Computed values

| Formula | Symmetry | System | Functional | Remark | Result |
|---|---|---|---|---|---|
| 2H-aluminum nitride | - | C_N defect, charge +1, spin 1, about C1 symmetry, nucleus: Al with 3 N at 1.85 Å and 1 C at 2.15 Å, 2.15 Å from the atom with the most spin | PBEsol on HSE06 geometries | - | ²⁷Al quadrupolar coupling constant 15.9 MHz; Voronoi spin population of the atom 0.068 electrons |
| α-Al2O3 | R-3c | Sb on Al's site, charge +1, spin 1/2, about C3 symmetry, nucleus: Al with 6 O at 1.84 to 1.98 Å, 3.25 Å from the atom with the most spin, mean of 3 alike | DFT-HSE06 | this charge is never the stable one | ²⁷Al quadrupolar coupling constant 2.57 MHz; electric field gradient asymmetry parameter 0.50; Voronoi spin population of the atom 0.000 electrons |